Calculated properties

At the r2SCAN with HSE06 band edges level, lanthanum replacing strontium in ordered Ba1.5Sr0.5ZnWO6 (R3m) (remark: further charges may be stable) shows a transition level above valence band (+1/0) of 3.80 eV and a transition level below conduction band (+1/0) of 0.69 eV.
According to r2SCAN+rVV10, the chromium titanium sulfide CrTiS4 (C2/m) has a layer net moment of 2.17 μB per formula unit, a layer thickness between outermost nuclei of 2.87 Å, a layer spacing in the crystal of 5.63 Å and a shortest contact between layers of 3.39 Å.
At the r2SCAN with HSE06 band edges level, a uranium-site vacancy in barium calcium uranium oxide Ba2CaUO6 (C2/m) (remark: further charges may be stable) shows a transition level above valence band (0/-2) of 2.04 eV, a transition level below conduction band (0/-2) of 2.08 eV, a transition level above valence band (-2/-4) of 2.65 eV, a transition level below conduction band (-2/-4) of 1.46 eV, a transition level above valence band (-4/-6) of 2.92 eV and a transition level below conduction band (-4/-6) of 1.19 eV.
According to RPA+ on r2SCAN's orbitals, migration of the silicon interstitial in bixbyite yttrium oxide (charge state 0) (remark: this method missed its lab check) has a migration barrier (in all three dimensions) of 1.50 eV.